Crystal, Space group, Theory, Result
Co3NbO8, P1, r2SCAN+U, effective DOS N_v (T = 300 K) 5.5e+20 cm⁻³; E(VB) − E(VB−1) in the spin channel of the valence-band maximum 0.00 eV; energy distance to the opposite-spin VBM 0.01 eV
NiTe4O12, P1, r2SCAN+U, effective DOS N_v (T = 300 K) 6.5e+19 cm⁻³; E(VB) − E(VB−1) in the spin channel of the valence-band maximum 1.05 eV; energy distance to the opposite-spin VBM 0.01 eV
C5H3ClCuN2O2, Pc, r2SCAN+rVV10, effective DOS N_v (T = 300 K) 1.3e+21 cm⁻³; E(VB) − E(VB−1) in the spin channel of the valence-band maximum 0.01 eV
CaU(PO4)2, Pnma, r2SCAN+U, effective DOS N_v (T = 300 K) 2.6e+21 cm⁻³; E(VB) − E(VB−1) in the spin channel of the valence-band maximum 0.00 eV; energy distance to the opposite-spin VBM 1.52 eV
NaAg2EuF8, I422, r2SCAN, effective DOS N_v (T = 300 K) 9e+20 cm⁻³; E(VB) − E(VB−1) in the spin channel of the valence-band maximum 0.00 eV; energy distance to the opposite-spin VBM 0.53 eV
RbKCrS3, C2/c, r2SCAN+rVV10, effective DOS N_v (T = 300 K) 1.7e+20 cm⁻³; E(VB) − E(VB−1) in the spin channel of the valence-band maximum 0.00 eV; energy distance to the opposite-spin VBM 0.09 eV
GdMoO4Br, P-1, r2SCAN, effective DOS N_v (T = 300 K) 2.1e+20 cm⁻³; E(VB) − E(VB−1) in the spin channel of the valence-band maximum 0.62 eV; energy distance to the opposite-spin VBM 0.03 eV
Rb4CaPu3O12, Im-3m, r2SCAN, effective DOS N_v (T = 300 K) 3.4e+19 cm⁻³; E(VB) − E(VB−1) in the spin channel of the valence-band maximum 0.27 eV; energy distance to the opposite-spin VBM 1.28 eV
RbKF6, C2/m, r2SCAN, effective DOS N_v (T = 300 K) 4.5e+20 cm⁻³; E(VB) − E(VB−1) in the spin channel of the valence-band maximum 0.00 eV; energy distance to the opposite-spin VBM 0.40 eV
C8H12Cl2CuN6, P2_1/c, r2SCAN+rVV10, effective DOS N_v (T = 300 K) 7.3e+20 cm⁻³; E(VB) − E(VB−1) in the spin channel of the valence-band maximum 0.00 eV; energy distance to the opposite-spin VBM 0.38 eV
WMoF6, R-3, r2SCAN+U, effective DOS N_v (T = 300 K) 2.6e+20 cm⁻³; E(VB) − E(VB−1) in the spin channel of the valence-band maximum 0.08 eV; energy distance to the opposite-spin VBM 0.87 eV
Na3CeU2Se6, C2/m, r2SCAN+rVV10, effective DOS N_v (T = 300 K) 5.3e+20 cm⁻³; E(VB) − E(VB−1) in the spin channel of the valence-band maximum 0.00 eV; energy distance to the opposite-spin VBM 2.19 eV
Ba2AmTaO6, C2/m, r2SCAN, effective DOS N_v (T = 300 K) 2.4e+20 cm⁻³; E(VB) − E(VB−1) in the spin channel of the valence-band maximum 0.13 eV; energy distance to the opposite-spin VBM 2.54 eV
TlUCl4, C2/c, r2SCAN+U, effective DOS N_v (T = 300 K) 6.9e+19 cm⁻³; E(VB) − E(VB−1) in the spin channel of the valence-band maximum 0.07 eV; energy distance to the opposite-spin VBM 1.97 eV
Rb4CeU3Te8, R-3m, r2SCAN+rVV10, effective DOS N_v (T = 300 K) 2.2e+19 cm⁻³; E(VB) − E(VB−1) in the spin channel of the valence-band maximum 0.11 eV; energy distance to the opposite-spin VBM 1.59 eV
SrV(PO4)2, P-1, r2SCAN+U, effective DOS N_v (T = 300 K) 2.2e+20 cm⁻³; E(VB) − E(VB−1) in the spin channel of the valence-band maximum 0.11 eV; energy distance to the opposite-spin VBM 0.43 eV
Fe17InO24, Imm2, r2SCAN+U, effective DOS N_v (T = 300 K) 3.3e+20 cm⁻³; E(VB) − E(VB−1) in the spin channel of the valence-band maximum 0.00 eV; energy distance to the opposite-spin VBM 0.91 eV
Ag2NiGaF8, P2/m, r2SCAN+U, effective DOS N_v (T = 300 K) 1.5e+21 cm⁻³; E(VB) − E(VB−1) in the spin channel of the valence-band maximum 0.38 eV; energy distance to the opposite-spin VBM 0.46 eV
Li2CeSbS4, Imma, r2SCAN, effective DOS N_v (T = 300 K) 1.4e+21 cm⁻³; E(VB) − E(VB−1) in the spin channel of the valence-band maximum 0.00 eV; energy distance to the opposite-spin VBM 1.01 eV
LiBa3Pu2O9, Cm, r2SCAN, effective DOS N_v (T = 300 K) 5.3e+20 cm⁻³; E(VB) − E(VB−1) in the spin channel of the valence-band maximum 0.00 eV; energy distance to the opposite-spin VBM 0.11 eV
KCr2Cl6, P-31m, r2SCAN+U+rVV10, effective DOS N_v (T = 300 K) 1.3e+21 cm⁻³; E(VB) − E(VB−1) in the spin channel of the valence-band maximum 1.76 eV; energy distance to the opposite-spin VBM 2.79 eV
KMnSn2Cl8, P-1, r2SCAN+U+rVV10, effective DOS N_v (T = 300 K) 5.7e+19 cm⁻³; E(VB) − E(VB−1) in the spin channel of the valence-band maximum 0.24 eV; energy distance to the opposite-spin VBM 0.00 eV
LiPuOTe, P4/nmm, r2SCAN, effective DOS N_v (T = 300 K) 2.3e+20 cm⁻³; E(VB) − E(VB−1) in the spin channel of the valence-band maximum 0.00 eV; energy distance to the opposite-spin VBM 1.23 eV
Cs3FeBr5, I4/mcm, r2SCAN+U+rVV10, effective DOS N_v (T = 300 K) 3.1e+20 cm⁻³; E(VB) − E(VB−1) in the spin channel of the valence-band maximum 0.00 eV; energy distance to the opposite-spin VBM 0.46 eV